First-principles data

[DFT-r2SCAN] amorphous InGaZnO4, In atom (bonded to 4 O and 1 H; to 6 O without the defect; 1.85 Å from the defect) at interstitial H (charge -1; as H on metal; nearest metals Zn at 1.8 Å, In at 1.8 Å, In at 2.6 Å, In at 3.2 Å and Ga at 3.3 Å) (remark: such values missed their lab check, which had only other elements; a learned potential made the glass; usually not the lowest form at this charge; includes a lasting rearrangement of the glass): C_Q(¹¹⁵In) = 148 MHz, quadrupolar asymmetry = 0.85
[transition-state theory on rev-vdW-DF2//r2SCAN+rVV10] amorphous SiO2 surface with 1.4 free OH/nm², etch step (*O)3SiF + HF(g) + HF(g) → (*O)2SiF2 + *OH + HF(g) (HF breaking the Si-O back bond, with a second HF as the proton's relay), cleavage of the 1.66 Å bond of the Si initially coordinated by F at 1.58 Å and O at 1.62, 1.64 and 1.66 Å, cell area 1.45 nm² (remark: r2SCAN+rVV10 missed its lab check on barriers; a lower adsorbed state, with the proton already passed, may exist; one patch of a glass that a learned potential made; one site of one small amorphous model; the surface is metastable, as it has a lower form): log10 of the elementary-step rate constant in s⁻¹ from the adsorbed state at T = 25 °C = -1.9, log10 of the elementary-step rate constant in s⁻¹ from the adsorbed state at T = 250 °C = 4.4, log10 of the elementary-step rate constant in s⁻¹ from the adsorbed state at T = 600 °C = 7.7